Computed values

1. ferroelectric lithium metatantalate (space group R3c, #161), boron at the lithium position (B_Li), 1 in every 8 substituted: r2SCAN+rVV10 ΔE_sub 4.48 eV
2. Mg2LaPd (space group Cmcm, #63), (110) surface, slab thickness = 11.9 Å: MVS electronic DOS in a window of about ±0.2 eV centered on the Fermi energy 0.691 states/eV per atom
3. YbPdZn (space group Pnma, #62): HSE06 calculated band gap 0.00 eV
4. LaAgO (space group P4/nmm, #129), (100) surface, slab thickness = 8.0 Å: MACE-MPA-0 (machine-learned potential) surface energy σ 0.65 J/m2
5. Na2CdPbO4 (space group P2/m, #10), neutral sodium vacancy (V_Na) (site 2 of 2), calculated in a cell of 32 atoms: HSE06 calculated widest band gap in the vicinity of the Fermi level 1.483 eV, calculated HOMO-LUMO gap 0.024 eV, total magnetic moment per cell 1 μB, largest local magnetic moment (spin contribution) 0.140 μB
6. Zr2AuAg (space group I4/mmm, #139), cadmium at the silver position (Cd_Ag), 1 in every 8 substituted: HLE17 electronic DOS in a window of about ±0.4 eV centered on the Fermi energy 1.027 states/eV per atom
7. Y3ScO6 (space group Cmc21, #36), neutral antisite yttrium on the scandium sublattice (Y_Sc), 40-atom supercell, referenced to the pure elements: MACE-MPA-0 (machine-learned potential) defect formation energy 0.45 eV
8. HgGeSe (space group P21/m, #11): HSE06 calculated band gap 0.00 eV
9. GaAl3P3As (space group P3m1, #156), (11-20) surface, slab thickness = 5.8 Å: PBEsol electron affinity χ 4.60 eV
10. Ti5MoCo4 (space group P4/mmm, #123): r2SCAN electronic DOS in a window of about ±0.4 eV centered on the Fermi energy 1.017 states/eV per atom
11. TiAu2Cu (space group P4/mmm, #123): HSE06 calculated band gap 0.00 eV
12. Mg6Sc11MnSi12 (space group Amm2, #38): r2SCAN lattice parameter a 11.72 Å, lattice parameter b 9.739 Å, lattice constant c 9.693 Å